Computed values

Q: What does GGA-PBEsol give for a neutral Se-on-Sb antisite in a sheet of Sb2Se3 (35-atom cell)?
A: The electron work function is 4.6 eV.

Task: estimate the LDA result for a thin film exposing the (110) face of TiFeSb (thickness of about 8 Å, with substitution of the outermost Ti by Mn).
Answer: electron work function 4.6 eV

As measured, the (001) surface of Fe (Im-3m) has a work function of 4.4 eV ((001) face, approximate value).
Task: estimate the GGA-PBE result for the (001) surface of bcc Fe (Im-3m) (4.3 Å film).
Answer: electron work function 3.8 eV

Task: estimate the GGA-PBE result for a thin film exposing the (010) face of PtNiGe2 (thickness ≈ 11 Å, indices referred to the ordered cell, Si substituted for the outermost Ge).
Answer: electron work function 4.9 eV

When MoN (phase not stated) is measured, the work function is 5.33 eV (capacitor top electrode material).
Q: What does GGA-PBE give for the (11-20) WC-type molybdenum mononitride surface (5.7 Å slab)?
A: The electron work function is 4.4 eV.

Q: What does GGA-PBE give for the (110) Ti2ZnSn surface (Pmmm) (4.7 Å slab)?
A: The electron work function is 4.2 eV.

Task: estimate the GGA-PBE result for the (110) VMoNi4 surface (C2/m) (7.4 Å slab).
Answer: electron work function 4.6 eV

Q: What does PBE+D3(BJ) give for the (110) AuLiGa surface (F-43m) (6.4 Å slab)?
A: The electron work function is 3.6 eV.